DFT results

| Crystal | System | Functional | Remark | Segregation energy from a substitutional site in bulk Mo (negative if bound) [eV] |
|---|---|---|---|---|
| Ga at the Σ17 (530)[001] symmetric tilt boundary in bcc Mo | substitutional at the most compressed Mo site, one solute per 0.87 nm² | r2SCAN meta-GGA | this method missed its lab check | -0.26 |